MEAM (force field) predicts that the (0001) surface of alpha-Ti (space group P63/mmc) (15.8 Å film) has an E_surf of 2.14 J m⁻². Experiment gives Ti (P63/mmc) a mean surface energy of 1.7 J/m².

CHGNet 0.3.0 (machine-learned potential) predicts that the ordered Mg0.75Zn0.25O (110) surface (space group P4/mmm) (film 6.3 angstroms in thickness) has an E_surf of 0.74 J m⁻².

MACE-MPA-0 (machine-learned potential) gives the CoCrSi2 (001) surface (space group P2_1) (film 13.7 angstroms in thickness) an E_surf of 2.06 J m⁻².

DFT-LDA predicts that the (11-20) surface of NaLuS2 (space group R-3m) (7.6 Å film) has an E_surf of 1.00 J m⁻².

GGA-PBEsol predicts that the Mn3Ge (0001) surface (space group P6_3/mmc) (film 8.2 angstroms in thickness) has an E_surf of 2.24 J m⁻².

GGA-PBE gives the Ti2PdZn (110) surface (space group P4/mmm) (film 9.0 angstroms in thickness) (remark: doubtful: it includes the strain energy of another functional's geometry) an E_surf of 1.52 J m⁻².

PET-OMat-S (machine-learned potential) gives the CrAu4 (110) surface (space group I4/m) (film 4.6 angstroms in thickness) an E_surf of 0.98 J m⁻².

PET-OMAD-S (machine-learned potential) predicts that the α-scandium (0001) surface (film 10.3 angstroms in thickness) has an E_surf of 1.16 J m⁻².

GGA-PBEsol predicts that the (100) surface of Au2Cu2InSn (space group I4mm) (6.0 Å film) has an E_surf of 1.02 J m⁻².

r²SCAN gives the Ti4CN (100) surface (space group Cmmm) (film 3.5 angstroms in thickness) (remark: doubtful: it includes the strain energy of another functional's geometry) an E_surf of 2.72 J m⁻².

vdW-DF-cx gives the ordered TiGe0.5Si1.5 (100) surface (space group C2) (film 6.3 angstroms in thickness) (remark: doubtful: it includes the strain energy of another functional's geometry) an E_surf of 2.09 J m⁻².

SevenNet-l3i5 (machine-learned potential) gives the monoclinic cobalt monogermanide (100) surface (space group C2/m) (film 11.6 angstroms in thickness) an E_surf of 1.60 J m⁻².